Simulation summary

Within DFT (r2SCAN), Cs₃Mn₂O₈ in R-3m (remark: the magnetic order is undecided) is found to have a largest atom-resolved magnetic moment of 0.40 μB, a Js of 0.05 T, a magnitude of the spin polarization at the Fermi level of 100 % and an energetic preference for ferromagnetism over the lowest-lying alternative ordering of 4 meV per magnetic atom. TcBr₃ in R-3 was studied in r2SCAN+rVV10, where its largest atom-resolved magnetic moment equals 1.54 μB, its Js equals 0.22 T and its energetic preference for ferromagnetism over the lowest-lying alternative ordering equals 1 meV per magnetic atom. NiZr₄S₈ in P3m1 was studied in DFT (r2SCAN) (remark: the magnetic order is undecided), where its largest atom-resolved magnetic moment equals 0.87 μB, its Js equals 0.00 T and its magnitude of the spin polarization at the Fermi level equals 0.0 %. KNiCl₃ in Imma was studied in r2SCAN+U, where its largest atom-resolved magnetic moment equals 1.65 μB, its Js equals 0.00 T and its energetic preference for ferromagnetism over the lowest-lying alternative ordering equals -115 meV per magnetic atom.